formula & space group & system & functional & formation enthalpy [eV] \\
\hline
Pd3AgCu2 & P4/mmm & neutral Cu-on-Pd antisite (8-fold site), 24-atom cell, from the pure elements & PET-OMAD-S (machine-learned potential) & 0.0 \\
Ti$_{3}$Fe$_{8}$Pt & P3m1 & V$_{Ti}^{0}$ defect (next to 12 Fe, 1 Pt and 3 Ti), 36-atom cell, from the pure elements & PBEsol & 4.1 \\